compound	space group	method	net magnetic moment [μB/atom]
tetragonal RuFe2Ni	P4/mmm	PBE	1.70